Within r2SCAN, cesium sodium lanthanum arsenide (Cs<sub>2</sub>NaLaAs<sub>2</sub>) (Ibam) is found to have a ΔE vs. competing phases of 1 meV atom⁻¹.

Within r2SCAN+rVV10, silver tantalum chloride (AgTaCl<sub>7</sub>) (P-1) is found to have a ΔE vs. competing phases of 31 meV atom⁻¹.

Within r2SCAN+rVV10, VF2 (P-3m1) is found to have a ΔE vs. competing phases of 101 meV atom⁻¹.

Within r2SCAN+U, iron vanadium oxide (Fe<sub>3</sub>VO<sub>6</sub>) (Pna2<sub>1</sub>) is found to have a ΔE vs. competing phases of 39 meV atom⁻¹.